## LiNb$_2$O$_5$ (space group Cmcm, #63)
r2SCAN results
energy of formation: -2.75 eV per atom